At the HSE06 level, the zinc–vacancy complex (Zn_Al–V_Al) in wurtzite aluminum nitride in No. 186 (ground-state configuration in each charge state) (remark: the spin is unsure; not checked against measurements) shows a hydrostatic strain-induced shift in formation energy for charge state q = 0 at ΔV/V = -1.5% of 190 meV, a hydrostatic strain-induced shift in formation energy for charge state q = 0 at ΔV/V = +1.5% of -201 meV, a ΔE_form (-2% biaxial strain, (001) plane, q = 0) of 339 meV, a ΔE_form (+2% biaxial strain, (001) plane, q = 0) of -452 meV, an E_form(ε = -1%) − E_form(ε = 0), uniaxial σ ∥ [100], q = 0, lowest-energy orientation of 64 meV and an E_form(ε = +1%) − E_form(ε = 0), uniaxial σ ∥ [100], q = 0, lowest-energy orientation of -79 meV. At the HSE06 level, the lithium–silicon complex (Li_Ga–Si_Ga) in beta-gallium oxide in No. 12 (ground-state configuration in each charge state) (remark: not checked against measurements) shows a ΔE_form at ε_vol = -1.5% (hydrostatic), q = -1, EF at VBM of -31 meV, a ΔE_form at ε_vol = +1.5% (hydrostatic), q = -1, EF at VBM of 16 meV, an E_form(ε_biax = -2%) − E_form(ε_biax = 0), (001) plane, q = -1, EF = EV of -57 meV, an E_form(ε_biax = +2%) − E_form(ε_biax = 0), (001) plane, q = -1, EF = EV of -131 meV, a formation energy relative to the unstrained crystal at -1% strain under [100] uniaxial stress, charge -1, Fermi energy at the valence band edge of 7 meV and a formation energy relative to the unstrained crystal at +1% strain under [100] uniaxial stress, charge -1, Fermi energy at the valence band edge of -15 meV. At the HSE06 level, a substitutional vanadium impurity at the yttrium site in cubic yttrium oxide in No. 206 (ground-state configuration in each charge state) (remark: the supercell may bias an open shell's anisotropy; a doubtful electronic state; not checked against measurements) shows a hydrostatic strain-induced shift in formation energy for charge state q = 0 at ΔV/V = -1.5% of -174 meV, a hydrostatic strain-induced shift in formation energy for charge state q = 0 at ΔV/V = +1.5% of 166 meV, a ΔEf at -2% biaxial strain in the (001) plane, lowest-energy defect orientation, q = 0 of -258 meV, a ΔEf at +2% biaxial strain in the (001) plane, lowest-energy defect orientation, q = 0 of 195 meV, an E_form(ε = -1%) − E_form(ε = 0), uniaxial σ ∥ [110], q = 0, lowest-energy orientation of -70 meV and an E_form(ε = +1%) − E_form(ε = 0), uniaxial σ ∥ [110], q = 0, lowest-energy orientation of 29 meV. According to HSE06, the boron–vacancy complex (B_Si–V_Si) in 3C-silicon carbide in No. 216 (ground-state configuration in each charge state) (remark: the spin is unsure; not checked against measurements) has a ΔE_form at ε_vol = -1.5% (hydrostatic), q = -1, EF at VBM of -75 meV, a ΔE_form at ε_vol = +1.5% (hydrostatic), q = -1, EF at VBM of 55 meV, a formation energy relative to the unstrained crystal at -2% biaxial strain in the (001) plane, most stable orientation, defect charge -1, Fermi energy at the valence band edge of -313 meV, a formation energy relative to the unstrained crystal at +2% biaxial strain in the (001) plane, most stable orientation, defect charge -1, Fermi energy at the valence band edge of -160 meV, a change in defect formation energy at -1% strain under uniaxial stress along [110] for charge state -1, most favorable orientation, Fermi level at the VBM of -121 meV and a change in defect formation energy at +1% strain under uniaxial stress along [110] for charge state -1, most favorable orientation, Fermi level at the VBM of -35 meV. At the HSE06 level, Ga on Al's site next to N on O's site in θ-Al2O3 in C2/m (in its lowest form at each charge) (remark: the supercell may bias an open shell's anisotropy; not checked against measurements) shows a hydrostatic strain-induced shift in formation energy for charge state q = 0 at ΔV/V = -1.5% of 94 meV, a hydrostatic strain-induced shift in formation energy for charge state q = 0 at ΔV/V = +1.5% of -92 meV, a ΔE_form (-2% biaxial strain, (001) plane, q = 0) of 229 meV, a ΔE_form (+2% biaxial strain, (001) plane, q = 0) of -251 meV, a strain-induced shift in formation energy for charge state q = 0, uniaxial stress along [100], ε = -1% of 40 meV and a strain-induced shift in formation energy for charge state q = 0, uniaxial stress along [100], ε = +1% of -41 meV. According to HSE06, the magnesium–magnesium complex (Mg_Sc–Mg_Sc) in cubic scandium oxide (ground-state configuration in each charge state) (remark: not checked against measurements) has a hydrostatic strain-induced shift in formation energy for charge state q = 0 at ΔV/V = -1.5% of -39 meV, a hydrostatic strain-induced shift in formation energy for charge state q = 0 at ΔV/V = +1.5% of 27 meV, a ΔEf at -2% biaxial strain in the (001) plane, lowest-energy defect orientation, q = 0 of -298 meV, a ΔEf at +2% biaxial strain in the (001) plane, lowest-energy defect orientation, q = 0 of -106 meV, an E_form(ε = -1%) − E_form(ε = 0), uniaxial σ ∥ [110], q = 0, lowest-energy orientation of -102 meV and an E_form(ε = +1%) − E_form(ε = 0), uniaxial σ ∥ [110], q = 0, lowest-energy orientation of -24 meV. According to HSE06, the tin–zinc complex (Sn_Si–Zn_Si) in c-silicon (ground-state configuration in each charge state) (remark: the spin is unsure) has a hydrostatic strain-induced shift in formation energy for charge state q = 0 at ΔV/V = -1.5% of 119 meV, a hydrostatic strain-induced shift in formation energy for charge state q = 0 at ΔV/V = +1.5% of -120 meV, a ΔEf at -2% biaxial strain in the (001) plane, lowest-energy defect orientation, q = 0 of 16 meV, a ΔEf at +2% biaxial strain in the (001) plane, lowest-energy defect orientation, q = 0 of -315 meV, an E_form(ε = -1%) − E_form(ε = 0), uniaxial σ ∥ [110], q = 0, lowest-energy orientation of -66 meV and an E_form(ε = +1%) − E_form(ε = 0), uniaxial σ ∥ [110], q = 0, lowest-energy orientation of -103 meV. According to HSE06, the calcium–vacancy complex (Ca_Hf–V_O) in monoclinic hafnium oxide (ground-state configuration in each charge state) (remark: not checked against measurements) has a hydrostatic strain-induced shift in formation energy for charge state q = 0 at ΔV/V = -1.5% of 103 meV, a hydrostatic strain-induced shift in formation energy for charge state q = 0 at ΔV/V = +1.5% of -104 meV, a ΔE_form (-2% biaxial strain, (001) plane, q = 0) of 154 meV, a ΔE_form (+2% biaxial strain, (001) plane, q = 0) of -220 meV, a strain-induced shift in formation energy for charge state q = 0, uniaxial stress along [100], ε = -1% of 35 meV and a strain-induced shift in formation energy for charge state q = 0, uniaxial stress along [100], ε = +1% of -42 meV. According to HSE06, the fluorine–germanium complex (F_O–Ge_Si) in alpha-quartz silica (ground-state configuration in each charge state) (remark: the supercell may bias an open shell's anisotropy; not checked against measurements) has a hydrostatic strain-induced shift in formation energy for charge state q = 0 at ΔV/V = -1.5% of 68 meV, a hydrostatic strain-induced shift in formation energy for charge state q = 0 at ΔV/V = +1.5% of -68 meV, a ΔE_form (-2% biaxial strain, (001) plane, q = 0) of 147 meV, a ΔE_form (+2% biaxial strain, (001) plane, q = 0) of -167 meV, an E_form(ε = -1%) − E_form(ε = 0), uniaxial σ ∥ [100], q = 0, lowest-energy orientation of 21 meV and an E_form(ε = +1%) − E_form(ε = 0), uniaxial σ ∥ [100], q = 0, lowest-energy orientation of -55 meV. At the HSE06 level, the sulfur–vacancy complex (S_Ge–V_Ge) in diamond-cubic germanium (ground-state configuration in each charge state) shows a ΔE_form at ε_vol = -1.5% (hydrostatic), q = +1, EF at VBM of -112 meV, a ΔE_form at ε_vol = +1.5% (hydrostatic), q = +1, EF at VBM of 89 meV, a formation energy relative to the unstrained crystal at -2% biaxial strain in the (001) plane, most stable orientation, defect charge +1, Fermi energy at the valence band edge of -304 meV, a change in defect formation energy at -1% strain under uniaxial stress along [110] for charge state +1, most favorable orientation, Fermi level at the VBM of -115 meV and a change in defect formation energy at +1% strain under uniaxial stress along [110] for charge state +1, most favorable orientation, Fermi level at the VBM of 15 meV. According to HSE06, the strontium–hydrogen complex (Sr_Zr–H_i) in m-zirconia (ground-state configuration in each charge state) (remark: the pair may not be bound; not checked against measurements) has a ΔE_form at ε_vol = -1.5% (hydrostatic), q = -3, EF at VBM of 315 meV, a ΔE_form at ε_vol = +1.5% (hydrostatic), q = -3, EF at VBM of -270 meV, an E_form(ε_biax = +2%) − E_form(ε_biax = 0), (001) plane, q = -3, EF = EV of -626 meV, a formation energy relative to the unstrained crystal at -1% strain under [100] uniaxial stress, charge -3, Fermi energy at the valence band edge of 168 meV and a formation energy relative to the unstrained crystal at +1% strain under [100] uniaxial stress, charge -3, Fermi energy at the valence band edge of -172 meV. At the HSE06 level, Be on Al's site next to O on As's site in zinc-blende AlAs in F-43m (in its lowest form at each charge) (remark: not checked against measurements) shows a hydrostatic strain-induced shift in formation energy for charge state q = 0 at ΔV/V = -1.5% of -218 meV, a hydrostatic strain-induced shift in formation energy for charge state q = 0 at ΔV/V = +1.5% of 206 meV, a ΔEf at -2% biaxial strain in the (001) plane, lowest-energy defect orientation, q = 0 of -324 meV, a ΔEf at +2% biaxial strain in the (001) plane, lowest-energy defect orientation, q = 0 of 273 meV, an E_form(ε = -1%) − E_form(ε = 0), uniaxial σ ∥ [110], q = 0, lowest-energy orientation of -124 meV and an E_form(ε = +1%) − E_form(ε = 0), uniaxial σ ∥ [110], q = 0, lowest-energy orientation of 19 meV. According to HSE06, the carbon–magnesium complex (C_N–Mg_Si) in β-silicon nitride (ground-state configuration in each charge state) (remark: not checked against measurements) has a ΔE_form at ε_vol = -1.5% (hydrostatic), q = -1, EF at VBM of 227 meV, a ΔE_form at ε_vol = +1.5% (hydrostatic), q = -1, EF at VBM of -234 meV, an E_form(ε_biax = -2%) − E_form(ε_biax = 0), (001) plane, q = -1, EF = EV of 661 meV, an E_form(ε_biax = +2%) − E_form(ε_biax = 0), (001) plane, q = -1, EF = EV of -801 meV, a change in defect formation energy at -1% strain under uniaxial stress along [100] for charge state -1, most favorable orientation, Fermi level at the VBM of 46 meV and a change in defect formation energy at +1% strain under uniaxial stress along [100] for charge state -1, most favorable orientation, Fermi level at the VBM of -152 meV. According to HSE06, a substitutional fluorine impurity at the tellurium site (F_Te) in zinc-blende cadmium telluride in No. 216 (ground-state configuration in each charge state) (remark: not checked against measurements) has a ΔE_form at ε_vol = -1.5% (hydrostatic), q = +1, EF at VBM of 20 meV, a ΔE_form at ε_vol = +1.5% (hydrostatic), q = +1, EF at VBM of -28 meV, a formation energy relative to the unstrained crystal at -2% biaxial strain in the (001) plane, most stable orientation, defect charge +1, Fermi energy at the valence band edge of 14 meV, a formation energy relative to the unstrained crystal at +2% biaxial strain in the (001) plane, most stable orientation, defect charge +1, Fermi energy at the valence band edge of 29 meV, a change in defect formation energy at -1% strain under uniaxial stress along [110] for charge state +1, most favorable orientation, Fermi level at the VBM of 6 meV and a change in defect formation energy at +1% strain under uniaxial stress along [110] for charge state +1, most favorable orientation, Fermi level at the VBM of 2 meV. At the HSE06 level, Sn on In's site next to interstitial O in bixbyite In2O3 in Ia-3 (in its lowest form at each charge) (remark: the pair may not be bound; the supercell may bias an open shell's anisotropy; not checked against measurements) shows a ΔE_form at ε_vol = -1.5% (hydrostatic), q = +2, EF at VBM of 156 meV, a ΔE_form at ε_vol = +1.5% (hydrostatic), q = +2, EF at VBM of -153 meV, a formation energy relative to the unstrained crystal at -2% biaxial strain in the (001) plane, most stable orientation, defect charge +2, Fermi energy at the valence band edge of 204 meV, a formation energy relative to the unstrained crystal at +2% biaxial strain in the (001) plane, most stable orientation, defect charge +2, Fermi energy at the valence band edge of -204 meV, a change in defect formation energy at -1% strain under uniaxial stress along [110] for charge state +2, most favorable orientation, Fermi level at the VBM of -3 meV and a change in defect formation energy at +1% strain under uniaxial stress along [110] for charge state +2, most favorable orientation, Fermi level at the VBM of -95 meV. According to HSE06, the sodium–silicon complex (Na_Zn–Si_Zn) in B4 zinc oxide (ground-state configuration in each charge state) (remark: not checked against measurements) has a ΔE_form at ε_vol = -1.5% (hydrostatic), q = +1, EF at VBM of 41 meV, a ΔE_form at ε_vol = +1.5% (hydrostatic), q = +1, EF at VBM of -49 meV, an E_form(ε_biax = -2%) − E_form(ε_biax = 0), (001) plane, q = +1, EF = EV of 120 meV, an E_form(ε_biax = +2%) − E_form(ε_biax = 0), (001) plane, q = +1, EF = EV of -165 meV, a change in defect formation energy at -1% strain under uniaxial stress along [100] for charge state +1, most favorable orientation, Fermi level at the VBM of 25 meV and a change in defect formation energy at +1% strain under uniaxial stress along [100] for charge state +1, most favorable orientation, Fermi level at the VBM of -20 meV. At the HSE06 level, Pd on In's site in zinc-blende InP in F-43m (in its lowest form at each charge) (remark: the spin is unsure) shows a hydrostatic strain-induced shift in formation energy for charge state q = 0 at ΔV/V = -1.5% of -80 meV, a hydrostatic strain-induced shift in formation energy for charge state q = 0 at ΔV/V = +1.5% of 76 meV, a ΔEf at -2% biaxial strain in the (001) plane, lowest-energy defect orientation, q = 0 of -105 meV, a ΔEf at +2% biaxial strain in the (001) plane, lowest-energy defect orientation, q = 0 of 89 meV, an E_form(ε = -1%) − E_form(ε = 0), uniaxial σ ∥ [110], q = 0, lowest-energy orientation of -25 meV and an E_form(ε = +1%) − E_form(ε = 0), uniaxial σ ∥ [110], q = 0, lowest-energy orientation of 23 meV. At the HSE06 level, the calcium–phosphorus complex (Ca_Ga–P_N) in wurtzite gallium nitride (ground-state configuration in each charge state) (remark: the pair may not be bound; not checked against measurements) shows a ΔE_form at ε_vol = -1.5% (hydrostatic), q = -1, EF at VBM of 460 meV, a ΔE_form at ε_vol = +1.5% (hydrostatic), q = -1, EF at VBM of -451 meV, an E_form(ε_biax = -2%) − E_form(ε_biax = 0), (001) plane, q = -1, EF = EV of 1075 meV, an E_form(ε_biax = +2%) − E_form(ε_biax = 0), (001) plane, q = -1, EF = EV of -1202 meV, a change in defect formation energy at -1% strain under uniaxial stress along [100] for charge state -1, most favorable orientation, Fermi level at the VBM of 141 meV and a change in defect formation energy at +1% strain under uniaxial stress along [100] for charge state -1, most favorable orientation, Fermi level at the VBM of -222 meV. According to HSE06, the gallium–nitrogen complex (Ga_Ge–N_O) in argutite (germanium dioxide) (ground-state configuration in each charge state) (remark: depends on the cell's size; not checked against measurements) has a ΔE_form at ε_vol = -1.5% (hydrostatic), q = +4, EF at VBM of 404 meV, a ΔE_form at ε_vol = +1.5% (hydrostatic), q = +4, EF at VBM of -419 meV, an E_form(ε_biax = -2%) − E_form(ε_biax = 0), (001) plane, q = +4, EF = EV of 715 meV, an E_form(ε_biax = +2%) − E_form(ε_biax = 0), (001) plane, q = +4, EF = EV of -936 meV, a change in defect formation energy at -1% strain under uniaxial stress along [100] for charge state +4, most favorable orientation, Fermi level at the VBM of 10 meV and a change in defect formation energy at +1% strain under uniaxial stress along [100] for charge state +4, most favorable orientation, Fermi level at the VBM of -212 meV. According to HSE06, the scandium–tantalum complex (Sc_Hf–Ta_Hf) in ordered Hf0.5Zr0.5O2 in No. 7 (ordered phase of the alloy, minimum-energy defect configuration at each q) (remark: the supercell may bias an open shell's anisotropy; not checked against measurements) has a ΔE_form at ε_vol = -1.5% (hydrostatic), q = -1, EF at VBM of -16 meV, a ΔE_form at ε_vol = +1.5% (hydrostatic), q = -1, EF at VBM of 17 meV, an E_form(ε_biax = -2%) − E_form(ε_biax = 0), (001) plane, q = -1, EF = EV of -101 meV, an E_form(ε_biax = +2%) − E_form(ε_biax = 0), (001) plane, q = -1, EF = EV of 46 meV, a formation energy relative to the unstrained crystal at -1% strain under [100] uniaxial stress, charge -1, Fermi energy at the valence band edge of -43 meV and a formation energy relative to the unstrained crystal at +1% strain under [100] uniaxial stress, charge -1, Fermi energy at the valence band edge of 36 meV. According to HSE06, the vacancy–hydrogen complex (V_Zn–H_i) in cubic zinc telluride (ground-state configuration in each charge state) (remark: not checked against measurements) has a hydrostatic strain-induced shift in formation energy for charge state q = 0 at ΔV/V = -1.5% of -29 meV, a hydrostatic strain-induced shift in formation energy for charge state q = 0 at ΔV/V = +1.5% of 14 meV, a ΔEf at -2% biaxial strain in the (001) plane, lowest-energy defect orientation, q = 0 of -126 meV, a ΔEf at +2% biaxial strain in the (001) plane, lowest-energy defect orientation, q = 0 of -40 meV, an E_form(ε = -1%) − E_form(ε = 0), uniaxial σ ∥ [110], q = 0, lowest-energy orientation of -46 meV and an E_form(ε = +1%) − E_form(ε = 0), uniaxial σ ∥ [110], q = 0, lowest-energy orientation of -17 meV. According to HSE06, technetium substituting for gallium in zincblende gallium phosphide (in its lowest form at each charge) (remark: not checked against measurements) has a hydrostatic strain-induced shift in formation energy for charge state q = 0 at ΔV/V = -1.5% of -22 meV, a hydrostatic strain-induced shift in formation energy for charge state q = 0 at ΔV/V = +1.5% of 22 meV, a ΔEf at -2% biaxial strain in the (001) plane, lowest-energy defect orientation, q = 0 of -36 meV, a ΔEf at +2% biaxial strain in the (001) plane, lowest-energy defect orientation, q = 0 of 33 meV, an E_form(ε = -1%) − E_form(ε = 0), uniaxial σ ∥ [110], q = 0, lowest-energy orientation of -9 meV and an E_form(ε = +1%) − E_form(ε = 0), uniaxial σ ∥ [110], q = 0, lowest-energy orientation of 8 meV. According to HSE06, the magnesium–strontium complex (Mg_Al–Sr_La) in rhombohedral lanthanum aluminate in No. 167 (ground-state configuration in each charge state) (remark: rough, as the host's stress is far from linear; not checked against measurements) has a hydrostatic strain-induced shift in formation energy for charge state q = 0 at ΔV/V = -1.5% of 230 meV, a hydrostatic strain-induced shift in formation energy for charge state q = 0 at ΔV/V = +1.5% of -234 meV, a ΔE_form (+2% biaxial strain, (001) plane, q = 0) of -624 meV, an E_form(ε = -1%) − E_form(ε = 0), uniaxial σ ∥ [100], q = 0, lowest-energy orientation of 53 meV and an E_form(ε = +1%) − E_form(ε = 0), uniaxial σ ∥ [100], q = 0, lowest-energy orientation of -63 meV. At the HSE06 level, the fluorine–vacancy complex (F_O–V_O) in A-lanthanum oxide (ground-state configuration in each charge state) (remark: the spin is unsure; the supercell may bias an open shell's anisotropy; not checked against measurements) shows a ΔE_form at ε_vol = -1.5% (hydrostatic), q = -2, EF at VBM of 100 meV, a ΔE_form at ε_vol = +1.5% (hydrostatic), q = -2, EF at VBM of -118 meV, an E_form(ε_biax = -2%) − E_form(ε_biax = 0), (001) plane, q = -2, EF = EV of 231 meV, an E_form(ε_biax = +2%) − E_form(ε_biax = 0), (001) plane, q = -2, EF = EV of -503 meV, a change in defect formation energy at -1% strain under uniaxial stress along [100] for charge state -2, most favorable orientation, Fermi level at the VBM of -49 meV and a change in defect formation energy at +1% strain under uniaxial stress along [100] for charge state -2, most favorable orientation, Fermi level at the VBM of -66 meV. At the HSE06 level, a substitutional tantalum impurity at the gallium site (Ta_Ga) in cubic gallium arsenide (ground-state configuration in each charge state) shows a ΔE_form at ε_vol = -1.5% (hydrostatic), q = +2, EF at VBM of 82 meV, a ΔE_form at ε_vol = +1.5% (hydrostatic), q = +2, EF at VBM of -78 meV, a formation energy relative to the unstrained crystal at -2% biaxial strain in the (001) plane, most stable orientation, defect charge +2, Fermi energy at the valence band edge of 269 meV, a formation energy relative to the unstrained crystal at +2% biaxial strain in the (001) plane, most stable orientation, defect charge +2, Fermi energy at the valence band edge of 143 meV, a change in defect formation energy at -1% strain under uniaxial stress along [110] for charge state +2, most favorable orientation, Fermi level at the VBM of 145 meV and a change in defect formation energy at +1% strain under uniaxial stress along [110] for charge state +2, most favorable orientation, Fermi level at the VBM of 35 meV. At the HSE06 level, a substitutional lead impurity at the zinc site (Pb_Zn) in cubic zinc sulfide (ground-state configuration in each charge state) (remark: not checked against measurements) shows a ΔE_form at ε_vol = -1.5% (hydrostatic), q = +2, EF at VBM of 161 meV, a ΔE_form at ε_vol = +1.5% (hydrostatic), q = +2, EF at VBM of -156 meV, an E_form(ε_biax = -2%) − E_form(ε_biax = 0), (001) plane, q = +2, EF = EV of 285 meV, an E_form(ε_biax = +2%) − E_form(ε_biax = 0), (001) plane, q = +2, EF = EV of 12 meV, a formation energy relative to the unstrained crystal at -1% strain under [110] uniaxial stress, charge +2, Fermi energy at the valence band edge of 128 meV and a formation energy relative to the unstrained crystal at +1% strain under [110] uniaxial stress, charge +2, Fermi energy at the valence band edge of 6 meV. According to HSE06, the boron–carbon complex (B_C–C_i) in cubic diamond (carbon) (ground-state configuration in each charge state) has a hydrostatic strain-induced shift in formation energy for charge state q = 0 at ΔV/V = -1.5% of 501 meV, a hydrostatic strain-induced shift in formation energy for charge state q = 0 at ΔV/V = +1.5% of -491 meV, a ΔEf at -2% biaxial strain in the (001) plane, lowest-energy defect orientation, q = 0 of 686 meV, a ΔEf at +2% biaxial strain in the (001) plane, lowest-energy defect orientation, q = 0 of -1466 meV, an E_form(ε = -1%) − E_form(ε = 0), uniaxial σ ∥ [110], q = 0, lowest-energy orientation of 148 meV and an E_form(ε = +1%) − E_form(ε = 0), uniaxial σ ∥ [110], q = 0, lowest-energy orientation of -499 meV. According to HSE06, the titanium–vacancy complex (Ti_Mg–V_O) in cubic MgO (magnesium oxide) in No. 225 (ground-state configuration in each charge state) (remark: the supercell may bias an open shell's anisotropy; not checked against measurements) has a hydrostatic strain-induced shift in formation energy for charge state q = 0 at ΔV/V = -1.5% of 68 meV, a hydrostatic strain-induced shift in formation energy for charge state q = 0 at ΔV/V = +1.5% of -70 meV, a ΔEf at -2% biaxial strain in the (001) plane, lowest-energy defect orientation, q = 0 of 103 meV, a ΔEf at +2% biaxial strain in the (001) plane, lowest-energy defect orientation, q = 0 of -157 meV, an E_form(ε = -1%) − E_form(ε = 0), uniaxial σ ∥ [110], q = 0, lowest-energy orientation of 25 meV and an E_form(ε = +1%) − E_form(ε = 0), uniaxial σ ∥ [110], q = 0, lowest-energy orientation of -38 meV. According to HSE06, B on Si's site next to C on N's site in Si2N2O in Cmc21 (in its lowest form at each charge) (remark: the pair may not be bound; not checked against measurements) has a ΔE_form at ε_vol = -1.5% (hydrostatic), q = -2, EF at VBM of 30 meV, a ΔE_form at ε_vol = +1.5% (hydrostatic), q = -2, EF at VBM of -13 meV, an E_form(ε_biax = -2%) − E_form(ε_biax = 0), (001) plane, q = -2, EF = EV of 115 meV, an E_form(ε_biax = +2%) − E_form(ε_biax = 0), (001) plane, q = -2, EF = EV of 12 meV, a formation energy relative to the unstrained crystal at -1% strain under [100] uniaxial stress, charge -2, Fermi energy at the valence band edge of 18 meV and a formation energy relative to the unstrained crystal at +1% strain under [100] uniaxial stress, charge -2, Fermi energy at the valence band edge of -22 meV. According to HSE06, the silicon–vacancy complex (Si_B–V_B) in cubic BN (boron nitride) in No. 216 (ground-state configuration in each charge state) (remark: not checked against measurements) has a ΔE_form at ε_vol = -1.5% (hydrostatic), q = -2, EF at VBM of 344 meV, a ΔE_form at ε_vol = +1.5% (hydrostatic), q = -2, EF at VBM of -348 meV, a formation energy relative to the unstrained crystal at -2% biaxial strain in the (001) plane, most stable orientation, defect charge -2, Fermi energy at the valence band edge of 351 meV, a formation energy relative to the unstrained crystal at +2% biaxial strain in the (001) plane, most stable orientation, defect charge -2, Fermi energy at the valence band edge of -1177 meV, a change in defect formation energy at -1% strain under uniaxial stress along [110] for charge state -2, most favorable orientation, Fermi level at the VBM of 11 meV and a change in defect formation energy at +1% strain under uniaxial stress along [110] for charge state -2, most favorable orientation, Fermi level at the VBM of -316 meV. According to HSE06, the silicon–silicon complex (Si_B–Si_B) in cubic boron arsenide in No. 216 (ground-state configuration in each charge state) (remark: the pair may not be bound; not checked against measurements) has a ΔE_form at ε_vol = -1.5% (hydrostatic), q = +2, EF at VBM of 390 meV, a ΔE_form at ε_vol = +1.5% (hydrostatic), q = +2, EF at VBM of -378 meV, a formation energy relative to the unstrained crystal at -2% biaxial strain in the (001) plane, most stable orientation, defect charge +2, Fermi energy at the valence band edge of 998 meV, a formation energy relative to the unstrained crystal at +2% biaxial strain in the (001) plane, most stable orientation, defect charge +2, Fermi energy at the valence band edge of -383 meV, a change in defect formation energy at -1% strain under uniaxial stress along [110] for charge state +2, most favorable orientation, Fermi level at the VBM of 320 meV and a change in defect formation energy at +1% strain under uniaxial stress along [110] for charge state +2, most favorable orientation, Fermi level at the VBM of -99 meV.